First-principles data

CdZnSe2 (P3m1), F on Se's site, site 1b at 1/3 2/3 0.85 | r2SCAN+rVV10 with HSE06 band edges | no-phonon line energy for hole trapping by the defect in charge state -1: 1.06 eV | Franck–Condon shift for hole capture at charge -1: 0.52 eV | mean phonon energy Eph for capture of a hole by the -1 charge state: 21 meV | Huang–Rhys factor S (lower bound, hole capture, q = -1): 24.9 | classical activation barrier to radiationless hole capture at a centre of charge -1: 0.14 eV | emission peak energy for radiative hole capture in charge state -1: 0.55 eV
calcium zirconium oxide (Ca2ZrO4) (Pbam), Cl-on-O substitution (Cl_O), on the 4g position, fractional coordinates 0.23, 0.04, 0 | r2SCAN with HSE06 band edges (remark: further charges may be stable) | no-phonon line energy for hole trapping by the defect in charge state 0: 4.74 eV | Franck–Condon shift for hole capture at charge 0: 1.02 eV | mean phonon energy Eph for capture of a hole by the 0 charge state: 65 meV | Huang–Rhys factor S (lower bound, hole capture, q = 0): 15.8 | classical activation barrier to radiationless hole capture at a centre of charge 0: 3.37 eV | emission peak energy for radiative hole capture in charge state 0: 3.71 eV
Cu5As2 (Ibam), (110) surface, ending in half a plane of Cu over As and Cu | DFT-r2SCAN | E_surf: 0.73 J/m2
Ca2Pd2Ag intermetallic (Immm), (101)-oriented surface, outermost layer Ca, subsurface 2 Pd | DFT-r2SCAN | workfunction: 2.49 eV
barium antimonate (P-31m), Sb monovacancy (V_Sb) | r2SCAN with HSE06 band edges | no-phonon line energy for hole trapping by the defect in charge state -1: 2.71 eV | Franck–Condon shift for hole capture at charge -1: 1.18 eV | mean phonon energy Eph for capture of a hole by the -1 charge state: 38 meV | classical activation barrier to radiationless hole capture at a centre of charge -1: 0.49 eV | emission peak energy for radiative hole capture in charge state -1: 1.52 eV | spectral width of the emission at T = 300 K (h⁺ capture, initial q = -1): 0.63 eV
NbPr3O4Cl6 (P6_3/m), (11-20)-oriented surface, outermost layer Cl (out of OCl), subsurface Cl, Cl, Cl (out of PrCl), Pr (out of PrCl), Pr, O (out of OCl) and OCl | DFT-r2SCAN (remark: 4f levels left out) | energy of occupied surface states above the valence band maximum: 0.34 eV | mean in-plane tensile surface stress: 0.8 N/m
MgZn4O5 (P3m1) | r2SCAN with HSE06 band edges (remark: only lower bounds) | p-type doping limit above the VBM: 0.07 eV
mercury cadmium selenide (HgCd3Se4) (Pmn2_1), Se antisite on the Cd site (Se_Cd), Wyckoff site 2a, (x, y, z) = (0, 0.83, 0.5), atomic chemical potentials minimizing the defect formation energy | r2SCAN+rVV10 with HSE06 band edges | defect formation energy at mid-gap: 1.34 eV
cubic scandium oxide, Zn in an interstitial position (Zn_i) | DD-RSH-CAM | transition level ε(0/+2) measured from the VBM: 5.57 eV | transition level ε(0/+2) measured down from the CBM: 1.71 eV | acceptor ionization energy (−1/0): 6.36 eV | transition level ε(−1/0) measured down from the CBM: 0.92 eV | transition level ε(−2/−1) measured from the VBM: 6.39 eV | transition level ε(−2/−1) measured down from the CBM: 0.89 eV
orthorhombic dicalcium silicide (Pnma), B-on-Si substitution (B_Si), at the allowed chemical potentials that minimize its formation energy | r2SCAN with HSE06 band edges | defect formation energy at mid-gap: 1.76 eV
zinc pyroarsenate (C2/c), Li-on-Zn substitution (Li_Zn), 8f site, fractional coordinates 0.18, 0.31, 0.71 | r2SCAN with HSE06 band edges (remark: further charges may be stable) | zero-phonon line for electron capture in charge state 0: 2.94 eV | Franck-Condon shift dFC for capture of an electron by a center of charge 0: 1.27 eV | average phonon energy ⟨ħω⟩ for electron trapping at a defect of charge 0: 69 meV | lower limit of the Huang-Rhys parameter for electron capture at q = 0: 18.5 | classical nonradiative multiphonon (NMP) barrier for electron capture in charge state 0: 0.55 eV | luminescence band maximum for radiative capture of an electron by the defect with charge 0: 1.67 eV
corundum (alumina), Ca-on-Al substitution next to a Mg-on-Al substitution (Ca_Al–Mg_Al) | DFT-HSE06 | acceptor ionization energy (−1/0): 1.28 eV | transition level ε(−1/0) measured down from the CBM: 6.83 eV | transition level ε(−2/−1) measured from the VBM: 1.79 eV | transition level ε(−2/−1) measured down from the CBM: 6.32 eV
ZnIn4Ga intermetallic (I422), (101)-oriented surface, outermost layer In, subsurface Ga | DFT-r2SCAN | workfunction: 4.11 eV
chromium(II,III) fluoride (C2/c) | r2SCAN+U | Cr–F nearest-neighbor distance: 1.89 Å
Sc0.25In0.75NbO4 (P2/c), random alloy | DFT-HSE06 | band gap from the valence band maximum to the conduction band edge near k = (0.44, 0, 0.47): 5.28 eV | band gap from the valence band maximum to the conduction band edge near k = (0.49, 0.5, 0.25): 5.39 eV
beta-Ga2O3 (C2/m), vacancy of Ga next to interstitial H | DFT-r2SCAN (remark: v_Ga–H_i can rearrange into a lower defect) | transition level ε(−2/−1) measured from the VBM: 1.33 eV